| crystal | space group | system | method | result |
|---|---|---|---|---|
| Sb2Se2S | R3m | holes | HSE06 + SOC | highest power factor over relaxation time (with a coefficient of at least 100 microvolt per K, 300 K) 23 ×10¹⁰ W/(m K² s) |
| Sc2HfFe intermetallic | Cmcm | - | r²SCAN + SOC | magnetic anisotropy constant 0.79 MJ/m³; magnetic anisotropy energy 0.40 meV per magnetic atom |
| Co2AgZn3 intermetallic | Cmmm | - | r²SCAN | states at Fermi level 0.25 per eV per atom; unenhanced Sommerfeld coefficient 3.48 mJ/(mol K²) |
| Sr3RhBi intermetallic | C2/m | - | r²SCAN+rVV10 | mean Bader charge (Sr) 1.19 e; mean Bader charge (Rh) -1.57 e; mean Bader charge (Bi) -2.01 e |